Task: estimate the HSE result for monoclinic Ba2Li3N4Nb (C2/c, #15).
Answer: calculated E_gap 3.5 eV

Q: What does rev-vdW-DF2 give for trigonal ordered GaSe0.5S0.5 (P-3m1, #164)?
A: The ΔE_f is -0.6 eV atom⁻¹.

Task: estimate the DD-r²SCANH with spin-orbit coupling result for Mg3CdTe4 (P-4m2).
Answer: energy by which the lowest direct gap exceeds the band gap with the DD-r2SCANH functional 0.00 eV

Task: estimate the r²SCAN result for the (100) surface of Mg4Al6O12Te (I-43m).
Answer: surface energy σ 2.0 J/m^2

Task: estimate the HSE result for orthorhombic O8Sn3Ti (Immm, #71).
Answer: ΔE_f -2.0 eV atom⁻¹

Task: estimate the r²SCAN result for monoclinic Ba3P4Zn2 (11-2) (C2/m, #12).
Answer: surface energy σ 0.6 J/m^2

Q: What does r²SCAN give for a neutral Cu vacancy in Cu2MgGeSe4 (I-42m) (Cu-rich)?
A: The ΔE_f is 0.3 eV.

Task: estimate the HSE06+D3 result for monoclinic As4Se4 (P21/c, #14).
Answer: magnetic moment 0.0 μB per atom

Task: estimate the r²SCAN result for orthorhombic O4PbZr (P21212, #18).
Answer: volume per atom 13 Å³/atom

Task: estimate the r²SCAN result for monoclinic AuGe2Sr2 (C2/m, #12).
Answer: K_0 47 GPa

Q: What does optB86b-vdW give for hexagonal BiNi2Te2 (P63/mmc, #194)?
A: The density ρ is 8.88 g cm⁻³, the decomposition energy ΔE_d (compound minus competing phases) is 4 meV atom⁻¹ and the density of states at the Fermi level is 0.60 per eV per atom.

Task: estimate the r²SCAN+rVV10 result for Cd4BeTe5 (I-4).
Answer: ΔE_f -0.5 eV atom⁻¹

Task: estimate the r²SCAN+rVV10 result for orthorhombic AsO2 (Pnma, #62).
Answer: ΔE_f -1.3 eV atom⁻¹
In the lab, As2O4 (phase not stated) shows a formation enthalpy of -800.1 kJ/mol, or -1.3821 eV/atom (298 K).

Task: estimate the r²SCAN result for the (111) surface of Sr2Ir2O7 (Fd-3m).
Answer: surface energy σ 1.0 J/m^2

Q: What does r²SCAN give for monoclinic F7YZr (P21, #4)?
A: The ΔE_f is -4.2 eV atom⁻¹.

Task: estimate the r²SCAN result for triclinic GeLa8O26Si5Sr2 (P1, #1).
Answer: volume per atom 14 Å³/atom